Calculated properties

- protolytic cleavage of a ligand from HfF$_4$ by CH$_3$CH(CH$_3$)OH yielding Hf(CH$_3$CH(CH$_3$)O)F$_3$ and HF in the gas phase: transition-state theory with Eckart tunneling on CCSD(T)//ωB97X-D3(BJ) (remark: the same calculation in ωB97M-V missed its lab check on rates; overstated, as the saddle lies below the reactants; its basis overbinds saddles with such heavy atoms, so the barrier is probably too low) log10 of the rate constant in cm³ molecule⁻¹ s⁻¹ (100 °C, high-pressure limit) -12.9, log10 of the rate constant in cm³ molecule⁻¹ s⁻¹ (200 °C, high-pressure limit) -13.2, log10 of the rate constant in cm³ molecule⁻¹ s⁻¹ (300 °C, high-pressure limit) -13.5, log10 of the rate constant in cm³ molecule⁻¹ s⁻¹ (400 °C, high-pressure limit) -13.7
- gas-phase abstraction from Al(CH$_3$)$_3$ by atomic oxygen to form Al(CH$_2$)(CH$_3$)$_2$ and OH: transition-state theory with Eckart tunneling on ωB97M-V//ωB97X-D3(BJ) (remark: in ωB97M-V at 300 °C it's limited by collisions, so only an upper bound; overstated, as the saddle lies below the reactants; the pair may be trapped as a complex) log10 of the rate constant in cm³ molecule⁻¹ s⁻¹ (100 °C, high-pressure limit) -9.2, log10 of the rate constant in cm³ molecule⁻¹ s⁻¹ (200 °C, high-pressure limit) -9.2, log10 of the rate constant in cm³ molecule⁻¹ s⁻¹ (300 °C, high-pressure limit) -9.1, log10 of the rate constant in cm³ molecule⁻¹ s⁻¹ (400 °C, high-pressure limit) -9.1
- protolytic cleavage of a ligand from RhF$_6$ by CH$_3$C(O)OH yielding Rh(CH$_3$C(O)O)F$_5$ and HF in the gas phase: transition-state theory with Eckart tunneling on PW6B95-D3(BJ)//ωB97X-D3(BJ) (remark: the same calculation in ωB97M-V missed its lab check on rates; overstated, as the saddle lies below the reactants) log10 of the rate constant in cm³ molecule⁻¹ s⁻¹ (100 °C, high-pressure limit) -11.1, log10 of the rate constant in cm³ molecule⁻¹ s⁻¹ (200 °C, high-pressure limit) -11.4, log10 of the rate constant in cm³ molecule⁻¹ s⁻¹ (300 °C, high-pressure limit) -11.5, log10 of the rate constant in cm³ molecule⁻¹ s⁻¹ (400 °C, high-pressure limit) -11.6
- MoOF$_4$ + H$_2$O$_2$ → MoO(OOH)F$_3$ + HF (gas-phase protonolysis): transition-state theory with Eckart tunneling on PW6B95-D3(BJ)//ωB97X-D3(BJ) (remark: the same calculation in ωB97M-V missed its lab check on rates) log10 of the rate constant in cm³ molecule⁻¹ s⁻¹ (100 °C, high-pressure limit) -19.4, log10 of the rate constant in cm³ molecule⁻¹ s⁻¹ (200 °C, high-pressure limit) -18.2, log10 of the rate constant in cm³ molecule⁻¹ s⁻¹ (300 °C, high-pressure limit) -17.4, log10 of the rate constant in cm³ molecule⁻¹ s⁻¹ (400 °C, high-pressure limit) -16.8
- Cu(dmap)2 + OH → Cu(CH$_3$N(CH$_3$)CH$_2$C(CH$_3$)O)(dmap) + H$_2$O in the gas phase, dmap: 1-dimethylamino-2-propoxide: transition-state theory with Eckart tunneling on PW6B95-D3(BJ)//ωB97X-D3(BJ) (remark: not checked against measurements; spin-contaminated; overstated, as the saddle lies below the reactants) log10 of the rate constant in cm³ molecule⁻¹ s⁻¹ (100 °C, high-pressure limit) -9.3, log10 of the rate constant in cm³ molecule⁻¹ s⁻¹ (200 °C, high-pressure limit) -9.3, log10 of the rate constant in cm³ molecule⁻¹ s⁻¹ (300 °C, high-pressure limit) -9.5, log10 of the rate constant in cm³ molecule⁻¹ s⁻¹ (400 °C, high-pressure limit) -9.9
- homogeneous gas reaction in which AlH(CH$_3$)$_2$ and SiF$_4$ swap ligands to yield AlH(CH$_3$)F and SiF$_3$CH$_3$: transition-state theory with Eckart tunneling on r²SCAN-D4//ωB97X-D3(BJ) (remark: not checked against measurements) log10 of the rate constant in cm³ molecule⁻¹ s⁻¹ (100 °C, high-pressure limit) -18.5, log10 of the rate constant in cm³ molecule⁻¹ s⁻¹ (200 °C, high-pressure limit) -17.7, log10 of the rate constant in cm³ molecule⁻¹ s⁻¹ (300 °C, high-pressure limit) -17.1, log10 of the rate constant in cm³ molecule⁻¹ s⁻¹ (400 °C, high-pressure limit) -16.7
- homogeneous gas reaction in which Pt(CH$_2$CHCH$_2$)$_2$ and SiCl(CH$_3$)$_3$ swap ligands to yield Pt(CH$_2$CHCH$_2$)Cl and Si(CH$_2$CHCH$_2$)(CH$_3$)$_3$: transition-state theory with Eckart tunneling on ωB97M-V//ωB97X-D3(BJ) (remark: not checked against measurements; part of the path wasn't followed, so the barrier may be higher) log10 of the rate constant in cm³ molecule⁻¹ s⁻¹ (100 °C, high-pressure limit) -31.8, log10 of the rate constant in cm³ molecule⁻¹ s⁻¹ (200 °C, high-pressure limit) -28.4, log10 of the rate constant in cm³ molecule⁻¹ s⁻¹ (300 °C, high-pressure limit) -26.1, log10 of the rate constant in cm³ molecule⁻¹ s⁻¹ (400 °C, high-pressure limit) -24.5
- Ru(OH)$_2$F$_3$ + H$_2$O → Ru(OH)$_3$F$_2$ + HF (gas-phase protonolysis): transition-state theory with Eckart tunneling on PW6B95-D3(BJ)//ωB97X-D3(BJ) (remark: the same calculation in ωB97M-V missed its lab check on rates) log10 of the rate constant in cm³ molecule⁻¹ s⁻¹ (100 °C, high-pressure limit) -15.2, log10 of the rate constant in cm³ molecule⁻¹ s⁻¹ (200 °C, high-pressure limit) -14.9, log10 of the rate constant in cm³ molecule⁻¹ s⁻¹ (300 °C, high-pressure limit) -14.6, log10 of the rate constant in cm³ molecule⁻¹ s⁻¹ (400 °C, high-pressure limit) -14.4
- gas-phase reaction MoH2Cp2 + Si(OCH3)(OSiH3)3 → MoH(CH3O)Cp2 + SiH(OSiH3)3, second reactant: a molecular model of a methoxy group; surface modeled: silica: transition-state theory with Eckart tunneling on r²SCAN-D4//ωB97X-D3(BJ) (remark: not checked against measurements) log10 of the rate constant in cm³ molecule⁻¹ s⁻¹ (100 °C, high-pressure limit) -42.4, log10 of the rate constant in cm³ molecule⁻¹ s⁻¹ (200 °C, high-pressure limit) -37.1, log10 of the rate constant in cm³ molecule⁻¹ s⁻¹ (300 °C, high-pressure limit) -33.7, log10 of the rate constant in cm³ molecule⁻¹ s⁻¹ (400 °C, high-pressure limit) -31.2
- protolytic cleavage of a ligand from AlH(CH$_3$)$_2$ by HN(CH$_3$)$_2$ yielding Al(N(CH$_3$)$_2$)(CH$_3$)$_2$ and H$_2$ in the gas phase: transition-state theory with Eckart tunneling on CCSD(T)//ωB97X-D3(BJ) (remark: the same calculation in ωB97M-V missed its lab check on rates) log10 of the rate constant in cm³ molecule⁻¹ s⁻¹ (100 °C, high-pressure limit) -14.8, log10 of the rate constant in cm³ molecule⁻¹ s⁻¹ (200 °C, high-pressure limit) -14.8, log10 of the rate constant in cm³ molecule⁻¹ s⁻¹ (300 °C, high-pressure limit) -14.7, log10 of the rate constant in cm³ molecule⁻¹ s⁻¹ (400 °C, high-pressure limit) -14.6
- insertion reaction GeCl$_4$ + GeH$_2$ → GeH$_2$ClGeCl$_3$ in the gas phase: transition-state theory with Eckart tunneling on PBE0-D3(BJ)//ωB97X-D3(BJ) (remark: the same calculation in ωB97M-V missed its lab check on rates; overstated, as the saddle lies below the reactants; may be far slower at low pressure) log10 of the rate constant in cm³ molecule⁻¹ s⁻¹ (100 °C, high-pressure limit) -11.2, log10 of the rate constant in cm³ molecule⁻¹ s⁻¹ (200 °C, high-pressure limit) -11.7, log10 of the rate constant in cm³ molecule⁻¹ s⁻¹ (300 °C, high-pressure limit) -12.0, log10 of the rate constant in cm³ molecule⁻¹ s⁻¹ (400 °C, high-pressure limit) -12.2
- gas-phase silylation MoH2(EtCp)2 + SiH4 → MoH2(EtCp)(SiH3) + EtCpH, EtCpH: 1-ethylcyclopentadiene: transition-state theory with Eckart tunneling on ωB97M-V//ωB97X-D3(BJ) (remark: not checked against measurements; part of the path wasn't followed, so the barrier may be higher; needs a change of spin, so may be far slower) log10 of the rate constant in cm³ molecule⁻¹ s⁻¹ (100 °C, singlet path, high-pressure limit) -40.7, log10 of the rate constant in cm³ molecule⁻¹ s⁻¹ (200 °C, singlet path, high-pressure limit) -33.5, log10 of the rate constant in cm³ molecule⁻¹ s⁻¹ (300 °C, singlet path, high-pressure limit) -29.8, log10 of the rate constant in cm³ molecule⁻¹ s⁻¹ (400 °C, singlet path, high-pressure limit) -27.3